DFT results

Task: estimate the revPBE result for In4N3Br2Cl (Cm) (remark: doubtful: it includes the strain energy of another functional's geometry).
Answer: energy of mixing from In4N3Cl3 and In4N3Br3 in the Cm structure 1.131 meV/atom